Computed values

a-SiCN:H with 39 at.% H (modeled as Si36N22C28H54), one Ar atom, at one supercell's bottleneck, with a closest Ar–H contact of 2.62 Å and its centre 1.81 Å from the nearest atom of the empty host by rev-vdW-DF2 on r2SCAN+rVV10 geometries (remark: not checked against measurements; the glass is a bond-switching model) -> barrier to permeation (highest point of the easiest path through the glass, relative to the free gas) 0.24 eV, barrier to diffusion (highest point of the easiest path through the glass, relative to the lowest site) 0.48 eV